Simulation summary

Crystal, Space group, Theory, Result
N5 Zr4, C2/m, r²SCAN, "spread of the SC gap Δ(k) over the FS (r2SCAN, incl. any SOC correction) 72 %; r2SCAN London penetration depth λL in the clean limit, including any SOC correction 92 nm; coherence length ξ of the defect-free superconductor from r2SCAN, with any correction for spin-orbit interaction 41 nm; r2SCAN λ⟨ω²⟩ with spin-orbit correction where applied 1309 meV²; r2SCAN logarithmically averaged phonon energy ħω_log, with the spin-orbit coupling correction if any 34.3 meV"
Nd1 Si4 Sr1, I-4m2, r²SCAN, "spread of the SC gap Δ(k) over the FS (r2SCAN, incl. any SOC correction) 34 %; r2SCAN London penetration depth λL in the clean limit, including any SOC correction 57 nm; coherence length ξ of the defect-free superconductor from r2SCAN, with any correction for spin-orbit interaction 287 nm; r2SCAN λ⟨ω²⟩ with spin-orbit correction where applied 341 meV²; r2SCAN logarithmically averaged phonon energy ħω_log, with the spin-orbit coupling correction if any 19.5 meV"
Ge1 In4 La3, I4/mcm, r²SCAN, "spread of the SC gap Δ(k) over the FS (r2SCAN, incl. any SOC correction) 56 %; r2SCAN London penetration depth λL in the clean limit, including any SOC correction 117 nm; coherence length ξ of the defect-free superconductor from r2SCAN, with any correction for spin-orbit interaction 78 nm; r2SCAN λ⟨ω²⟩ with spin-orbit correction where applied 84 meV²; r2SCAN logarithmically averaged phonon energy ħω_log, with the spin-orbit coupling correction if any 8.8 meV"
N2 Sc1 Ti2, Immm, r²SCAN, "spread of the SC gap Δ(k) over the FS (r2SCAN, incl. any SOC correction) 109 %; clean-limit London penetration depth 61 nm; coherence length ξ of the defect-free superconductor from r2SCAN, with any correction for spin-orbit interaction 86 nm; r2SCAN λ⟨ω²⟩ with spin-orbit correction where applied 1069 meV²; r2SCAN logarithmically averaged phonon energy ħω_log, with the spin-orbit coupling correction if any 38.4 meV"
NaCl-type ScSe, -, r²SCAN, "spread of the SC gap Δ(k) over the FS (r2SCAN, incl. any SOC correction) 62 %; r2SCAN London penetration depth λL in the clean limit, including any SOC correction 51 nm; coherence length ξ of the defect-free superconductor from r2SCAN, with any correction for spin-orbit interaction 31 nm; r2SCAN logarithmically averaged phonon energy ħω_log, with the spin-orbit coupling correction if any 8.0 meV"
AlB2-type NbB2, -, r²SCAN, "spread of the SC gap Δ(k) over the FS (r2SCAN, incl. any SOC correction) 50 %; r2SCAN London penetration depth λL in the clean limit, including any SOC correction 31 nm; coherence length ξ of the defect-free superconductor from r2SCAN, with any correction for spin-orbit interaction 53 nm; r2SCAN λ⟨ω²⟩ with spin-orbit correction where applied 1533 meV²; r2SCAN logarithmically averaged phonon energy ħω_log, with the spin-orbit coupling correction if any 30.1 meV"
N4 Ti1 Zr3, R-3m, r²SCAN, "spread of the SC gap Δ(k) over the FS (r2SCAN, incl. any SOC correction) 34 %; r2SCAN London penetration depth λL in the clean limit, including any SOC correction 38 nm; coherence length ξ of the defect-free superconductor from r2SCAN, with any correction for spin-orbit interaction 43 nm; r2SCAN λ⟨ω²⟩ with spin-orbit correction where applied 1166 meV²; electron-phonon-coupling-weighted log-average phonon energy 29.1 meV"
Li3Sc5O8, R-3m, r²SCAN, "spread of the SC gap Δ(k) over the FS (r2SCAN, incl. any SOC correction) 61 %; r2SCAN London penetration depth λL in the clean limit, including any SOC correction 66 nm; coherence length ξ of the defect-free superconductor from r2SCAN, with any correction for spin-orbit interaction 119 nm; r2SCAN λ⟨ω²⟩ with spin-orbit correction where applied 786 meV²; r2SCAN logarithmically averaged phonon energy ħω_log, with the spin-orbit coupling correction if any 33.4 meV; superconducting thermodynamic critical field Bc at T = 0 K 33 mT"
C1 Cu1 Nb2 S2, P3m1, r²SCAN, "spread of the SC gap Δ(k) over the FS (r2SCAN, incl. any SOC correction) 20 %; r2SCAN London penetration depth λL in the clean limit, including any SOC correction 66 nm; coherence length ξ of the defect-free superconductor from r2SCAN, with any correction for spin-orbit interaction 150 nm; r2SCAN λ⟨ω²⟩ with spin-orbit correction where applied 406 meV²; electron-phonon-coupling-weighted log-average phonon energy 18.4 meV"
N3 Sc2 Ti2, C2/m, r²SCAN, "spread of the SC gap Δ(k) over the FS (r2SCAN, incl. any SOC correction) 194 %; r2SCAN London penetration depth λL in the clean limit, including any SOC correction 86 nm; coherence length ξ of the defect-free superconductor from r2SCAN, with any correction for spin-orbit interaction 1769 nm; r2SCAN λ⟨ω²⟩ with spin-orbit correction where applied 712 meV²; electron-phonon-coupling-weighted log-average phonon energy 40.1 meV"
Cu3 La2 Pd1, Fmmm, r²SCAN, "spread of the SC gap Δ(k) over the FS (r2SCAN, incl. any SOC correction) 32 %; r2SCAN London penetration depth λL in the clean limit, including any SOC correction 58 nm; coherence length ξ of the defect-free superconductor from r2SCAN, with any correction for spin-orbit interaction 273 nm; r2SCAN λ⟨ω²⟩ with spin-orbit correction where applied 71 meV²; r2SCAN logarithmically averaged phonon energy ħω_log, with the spin-orbit coupling correction if any 8.5 meV"
In4PS3, I4/mmm, r²SCAN, "spread of the SC gap Δ(k) over the FS (r2SCAN, incl. any SOC correction) 51 %; r2SCAN London penetration depth λL in the clean limit, including any SOC correction 46 nm; coherence length ξ of the defect-free superconductor from r2SCAN, with any correction for spin-orbit interaction 65 nm; r2SCAN λ⟨ω²⟩ with spin-orbit correction where applied 283 meV²; r2SCAN logarithmically averaged phonon energy ħω_log, with the spin-orbit coupling correction if any 14.6 meV; depairing current density Jd of the defect-free crystal 74.5 MA/cm²"